Computed values

compound; space group; method; remark; highest phonon wavenumber at q = 0 (without LO–TO splitting) [cm^-1]; experiment
RuTeSe; Pmn21; MACE-MPA-0 (machine-learned potential); without LO-TO splitting; 240; -
anatase-type SnO2; -; PBEsol; without LO-TO splitting; 722; SnO2 (rutile, P42/mnm): highest zone-centre phonon 776 cm⁻¹ (B2g Raman)